DFT results

formula & symmetry & method & r2SCAN gap without the coupling [eV] \\
\hline
monoclinic NaYSiS4 & P21/m & r2SCAN & 2.78 \\
orthorhombic Ca3PbTe4 & Pmmm & r2SCAN & 1.96 \\